Calculated properties

Li11Mn5SbO18 [#9]
functional: r2SCAN+U
atomic volume: 8.7 Å3/atom

MgFe2O4 [Fd-3m]
functional: r2SCAN+U
maximum magnetic moment on an individual atom: 4.03 Bohr magnetons
net magnetization: 0.00 T
energy advantage of parallel spin alignment over the best alternative arrangement: -2 meV per magnetic atom
experiment: ordered moment 3.89 μB (spinel, for Fe, Fe3+ on tetrahedral A site, 14 mol% Mg on A sites, neutron diffraction), saturation magnetisation 0.145 T (spinel, 293 K)

C4H2S4 [P1]
functional: HSE06+D3
formation energy: 0.24 eV per atom

Ta3B4 [Immm]
functional: r²SCAN
theoretical density: 13.49 g/cm3
E_hull (compound itself excluded from the hull): 0 meV atom⁻¹
cohesion energy: 7.77 eV per atom
DOS at EF: 0.24 per eV per atom
experiment: density 13.5 g/cm³ (D7b, orthorhombic)